First-principles data

Compound; Case; Functional; Nearest-neighbour F–S distance, charge state +1 [Å]
zinc blende ZnS; F_{i} center; DFT (r2SCAN); 1.75